Simulation summary

[r²SCAN] amorphous mixed oxide of indium, gallium and zinc in the atomic proportions 3:1:1, In atom (neighbours O at 2.10, 2.15, 2.16, 2.20, 2.25 and 2.32 Å; nearest metal In at 3.14 Å; 4.61 Å from the defect) at an O vacancy holding one H (charge 0; as H on metal; the missing O was bonded to 1 In and 3 Zn; nearest metals Zn at 2.0 Å, Zn at 2.0 Å, In at 2.2 Å, Zn at 2.8 Å and In at 3.0 Å) (remark: a learned potential made the glass; it may ionize in a larger cell; this form is never the stable one in HSE06): s-projected atomic spin population (PAW sphere) = 0.003 electrons, p spin population ρp inside the atom's PAW sphere = 0.002 electrons, spin-up minus spin-down d occupation in the atom's PAW sphere = 0.002 electrons
[PBE0-D3(BJ)/SMD//B3LYP-D4 with no outer waters and a literature proton hydration energy] single-electron reduction of neutral [CuF3(H2O)3] to [CuF3(H2O)]⁻ with dissociation of 2 H2O (aq) (remark: the same calculation in ωB97M-V/SMD missed its lab check; the method's mean absolute error on like measurements is 0.38 V): standard redox potential (vs. SHE) = 2.39 V
[r2SCAN+rVV10 on rescaled r2SCAN geometries] tantalum carbide (TaC) [No. 225], Ar bound to the C vacancy, 6 Ta and 12 C around the argon atom (remark: not checked against measurements; the small cell strains the interstitial, raising its energy): binding energy of interstitial argon to the vacancy excluding ZPE (positive for attraction) = 5.06 eV, vacancy trap binding energy for the argon interstitial (attraction positive, r2SCAN ZPVE included) = 5.07 eV
[LAK on r2SCAN geometries] amorphous mixed oxide of indium, gallium and zinc in the atomic proportions 1:4:1, Zn atom (bonded to 5 O at 1.91 to 2.29 Å), defect-free, melt-quenched sample 3 (remark: such values missed their lab check; a learned potential made the glass): nuclear quadrupole coupling constant C_Q of ⁶⁷Zn = 17.0 MHz
[binary-encounter-Bethe (BEB) theory on G0W0 levels//ωB97X-D3(BJ)] gaseous ReI3, name: rhenium triiodide (remark: not checked against measurements): total electron-impact ionization cross section at 70 eV = 22.2 Å², total electron-impact ionization cross section at 100 eV = 20.4 Å², total electron-impact ionization cross section at 200 eV = 14.9 Å², total electron-impact ionization cross section at 500 eV = 8.28 Å², total electron-impact ionization cross section at 1000 eV = 4.90 Å²
[PBEsol on r2SCAN geometries] single layer of WS2, one impact of a neutral 25 eV Ar atom, normal-incidence trajectory aimed 0.1 Å off the highest atom (S), 0.10 Å from S at the top and 1.73 Å from W at depth 1.6 Å below the top, slab at 0 K (remark: not checked against measurements; one trajectory, not a mean): energy of the relaxed post-impact slab and all outgoing species at rest, relative to the initial slab plus the isolated projectile = 7.47 eV
[HISS] N DB with three Ga back bonds near the HfO2/(0001) GaN interface, 1.2 Å into the GaN from interface 2, the N face, (000-1), of GaN against HfO2, total charge 0, reaction: N• + H2 → N-H + H (remark: one path at one site in one model; not checked against measurements): ΔE(∞), reactants and products each at infinite separation = -0.20 eV
[ωB97M-V/SMD//B3LYP-D4] first intermediate in the aqueous cleavage of the Ge-O bond of Ge(OH)F2-OSiH3 (a cluster model of SiGe's oxide) by H3PO4, 3 further explicit waters, etchant at 1 mol/L, associative path; at this point: adduct: Wiberg bond index (WBI) for the Ge-O bond to the departing group = 0.75, IAO charge on the central Ge atom = 1.81 e, IAO charge on the leaving O = -0.97 e